HISS run on regular Si atom (as a self-trapping site) near the interface of HfO2/SiO2 on Si0.75Ge0.25(001) strained to Si, in a-HfO2, 0.2 Å from interface 2, the first SiO2–HfO2 interface, 4-fold O-coordinated site (remark: one site in one model; shallow levels aren't counted) finished: charge state stable throughout the band gap of Si0.75Ge0.25 = 0.00 e
HSE06 run on Si_2Ge≡Ge• dangling bond with added F, near the SiO2/relaxed Si0.75Ge0.25(001) interface, 0.9 Å from interface 1 on the Si0.75Ge0.25 side (remark: one site in one model; shallow levels aren't counted; a lower structure may be missing) finished: charge state stable throughout the band gap of Si0.75Ge0.25 = 0.00 e
TASK run on C on Si's site near the interface of pseudomorphic Si0.75Ge0.25 on Si(001), 3.4 angstroms inside the silicon from interface 1 (remark: one site in one model; shallow levels aren't counted) finished: charge state stable throughout the band gap of Si0.75Ge0.25 = 0.00 e